First-principles data

Calculations on Ti2NbMo5 (space group I4/mmm) with LDA (VWN) (remark: doubtful: it includes the strain energy of another functional's geometry) yield an energy of mixing from Ti3Mo5 and Nb3Mo5 in the Im-3m structure of -4.884 meV/atom.